Simulation summary

| Compound | Symmetry | Functional | Result |
|---|---|---|---|
| Ag2YZn | #63 | DFT (r2SCAN) | Ag–Zn nearest-neighbor distance 2.57 Å; Y–Ag nearest-neighbor distance 3.16 Å |
| LaMg4Zn8 | I4/mmm | DFT (r2SCAN) | minimum Zn–Zn interatomic distance 2.59 Å; Mg–Zn nearest-neighbor distance 2.83 Å; La–Mg nearest-neighbor distance 3.27 Å |
| F6PdTc | #148 | DFT (r2SCAN) | Tc–F nearest-neighbor distance 1.94 Å; Pd–F nearest-neighbor distance 2.17 Å |
| B2O6PtSr | #148 | DFT (r2SCAN) | B–O nearest-neighbor distance 1.38 Å; Pt–O nearest-neighbor distance 2.01 Å; Sr–O nearest-neighbor distance 2.51 Å |
| BaGaIr2Sn | #129 | DFT (r2SCAN) | Ir–Ga nearest-neighbor distance 2.56 Å; Ir–Sn nearest-neighbor distance 2.65 Å; Ba–Ga nearest-neighbor distance 3.46 Å |
| F10Hf2Sr | #15 | DFT (r2SCAN) | Hf–F nearest-neighbor distance 1.97 Å; Sr–F nearest-neighbor distance 2.47 Å |
| Ag5Cu2Pd5 | #12 | DFT (r2SCAN) | Pd–Cu nearest-neighbor distance 2.71 Å; Pd–Ag nearest-neighbor distance 2.74 Å; Cu–Ag nearest-neighbor distance 2.77 Å |
| CaGa4Ni2Ru | #166 | DFT (r2SCAN) | Ni–Ga nearest-neighbor distance 2.45 Å; Ru–Ga nearest-neighbor distance 2.54 Å; Ca–Ga nearest-neighbor distance 3.07 Å |
| Ru2Sc3Si3 | #63 | DFT (r2SCAN) | Ru–Si nearest-neighbor distance 2.34 Å; Sc–Si nearest-neighbor distance 2.77 Å |
| CoGa3Hf3 | #12 | DFT (r2SCAN) | Co–Ga nearest-neighbor distance 2.35 Å; minimum Ga–Ga interatomic distance 2.50 Å; Hf–Ga nearest-neighbor distance 2.74 Å; Hf–Co nearest-neighbor distance 2.76 Å |
| CoGe2In3Y3 | #189 | DFT (r2SCAN) | Co–In nearest-neighbor distance 2.74 Å; In–Ge nearest-neighbor distance 2.82 Å; Y–Co nearest-neighbor distance 2.91 Å |
| Sb2ScY3 | #72 | r²SCAN+rVV10 | Y–Sc nearest-neighbor distance 3.10 Å; Y–Sb nearest-neighbor distance 3.12 Å |